Simulation summary

compound, space group, system, theory, longitudinal elastic stiffness given to AMSET [GPa]
InGeSbO6, "P42nm, No. 102", "temperature: 300, bands: hse06, carriers: holes, doping: 19", strained cells' stresses (r²SCAN), 351
CuGaI4 (copper gallium iodide), "I-4, No. 82", "temperature: 300, bands: hse06, carriers: holes, doping: 19", strained cells' stresses (r²SCAN+rVV10), 28
BaCdAsI, P-3m1, "temperature: 300, bands: hse06, carriers: electrons, doping: 19", strained cells' stresses (r²SCAN+rVV10), 42
PtI2 (platinum iodide), "C2/m, No. 12", "temperature: 300, carriers: electrons, doping: 19", strained cells' stresses (r²SCAN+D4), 26
LaGaH6, R-3, "temperature: 300, bands: hse06, carriers: holes, doping: 19", strained cells' stresses (r²SCAN), 115
Y2SiCl2, R-3m, "temperature: 600, bands: hse06, carriers: electrons, doping: 20", strained cells' stresses (r²SCAN+rVV10), 54
CdBeGeSe4, "I-4, No. 82", "temperature: 300, carriers: holes, doping: 19", strained cells' stresses (r²SCAN+rVV10), 72
ScHI2, R3m, "temperature: 300, carriers: holes, doping: 19", strained cells' stresses (r²SCAN+D4), 46
Li2CdGeTe4, "I-42m, No. 121", -, strained cells' stresses (r²SCAN+rVV10), 46
Au2S, Pbcm, "temperature: 300, carriers: holes, doping: 19", strained cells' stresses (r²SCAN+rVV10), 59
LiSr2CuN2 (lithium strontium copper nitride), "C2/m, No. 12", "temperature: 300, bands: hse06, carriers: holes, doping: 19", strained cells' stresses (r²SCAN+rVV10), 91
ZnBe4Se5 (zinc beryllium selenide), "Imm2, No. 44", "temperature: 300, bands: hse06, carriers: holes, doping: 19", strained cells' stresses (r²SCAN), 142